Simulation summary

CrMn2GeS6 in R3 | MACE-MPA-0 (machine-learned potential) | formation energy -0.49 eV/atom
CrV2WN4 in P-6m2, +1.5% uniaxial strain along [0001] | SOGGA | density of states within about 0.2 eV of the Fermi level 0.536 states/eV per atom | energy relative to the unstrained cell 4.768 meV/atom | uniaxial stress, positive in tension 11.96 GPa
ordered SnSe0.75Te0.25 in Pm | HLE17 | mean electron effective mass 0.25 m_e
Sn2As2Se in R-3m | DFT-LDA (remark: doubtful: it includes the strain energy of another functional's geometry) | formation energy 0.02 eV/atom